Q: What does optB88-vdW//rev-vdW-DF2 give for cyclo[C(CH)CHCHCHCH]_ad + O_ad → cyclo[C(C)CHCHCHCH]_ad + OH_ad on the (100) surface of Rh (remark: not checked against measurements)?
A: The ΔrE for separately adsorbed species is -0.05 eV.

Task: estimate the optB88-vdW//rev-vdW-DF2 result for the reaction CO2* → CO* + O* on Ir(211) precovered with 7.3 CO per nm² (1.09 nm² cell) (remark: not checked against measurements; the layer rearranges into a lower form than its reference; the layer rearranges into a higher form than its reference, and a lower one may exist; the layer has a lower arrangement that the search missed).
Answer: ΔrE for separately adsorbed species -0.79 eV

Q: What does optB88-vdW//rev-vdW-DF2 give for H scission step AlH3(N(CH3)3)* → AlH2(N(CH3)3)* + H* on the Al termination of Ni2Al3(10-11) (remark: this method puts whole depositions too far uphill)?
A: The ΔrE for separately adsorbed species is 0.06 eV.